Computed values

PBEsol ΔSCF on r²SCAN+rVV10 geometries gives a surface Zn atom (bonded to 3 O, and to C of the adsorbate; 1.1 Å below the adsorbate-free surface's top heavy atom) beside intact adsorbed C2H4 on hydroxylated wurtzite ZnO(0001), with 5.6 bridging OH per nm² (coverage 0.92 per nm²) (remark: the slab has an unscreened polarization field; the slab's own field lowers the top's lines by roughly 0.2 eV against the substrate's; a bond of the surface opens) a Zn 2p3/2 binding energy shift relative to the substrate peak of -0.32 eV.